PBEsol at r2SCAN's lattice run on C in #227, O_C–O_C center, charge state +1, Cs symmetry finished: mean distance from O to 2 C neighbours for the defect's O with the shorter distance to its nearest C, 96-site cell, one k-point = 1.415 angstrom, average distance of 3 C neighbors from the defect's O having the longer nearest-C distance, 96-site supercell with one k-point = 1.522 angstrom